Computed values

According to r²SCAN+rVV10, the reaction Si-CH3 + CH3OH → Si-OCH3 + CH4 of one molecule with one Si-CH3 bond in OSG (SiCOH) with one methyl group per Si atom (modeled as Si22C22O33H66) (at a typical Si–C linkage of 1.86 Å, target Si bonded to 2 O and 2 C, leaving C to 3 H and 1 Si, with Si–C–X angles of 110°, 111° and 112°) (remark: this method missed its lab check on reaction energies; the glass is a bond-switching model) has a free energy of reaction (each gas at 1 bar, with the by-product removed to the gas, 25 °C) of -1.24 eV, a free energy of reaction (each gas at 1 bar, with the by-product removed to the gas, 400 °C) of -1.15 eV and a free energy of reaction (each gas at 1 bar, with the by-product removed to the gas, 900 °C) of -1.02 eV.